First-principles data

Within r2SCAN+rVV10//rev-vdW-DF2, an adlayer of CH3C on N-terminated ε-TaN(10-11) (1.12 nm² cell) (remark: not checked against measurements; the surface itself rearranges; at best metastable in rev-vdW-DF2; lies above a mixture of thinner and denser layers in rev-vdW-DF2) is found to have an adlayer formation energy per adsorbate at 8.9/nm², with gaseous CH4 and H2 as reference states of 2.39 eV.